Simulation summary

* structure with 7 atomic layers of bcc molybdenum (110) sandwiched between fcc rhodium (111) leads, listed from the bottom up, matched at 6:5:6 surface cells, strained by up to 3%, each crystal's close-packed rows turned from the last one's by 19° then 19°, the two leads twinned: r²SCAN (remark: an idealized interface) net sheet charge density of the lower Rh (Bader partitioning) -4.2 e/nm², net Bader charge per unit area of the Mo 8.4 e/nm², net Bader charge per unit area of the upper Rh -4.2 e/nm²
* Rh(111)–Al(111) junction of two fcc metals, listed from the bottom up, strained by up to 2.6%, close-packed rows parallel: r²SCAN (remark: an idealized interface) net sheet charge density of the lower Rh (Bader partitioning) -18.3 e/nm², net Bader charge per unit area of the upper Al 18.3 e/nm²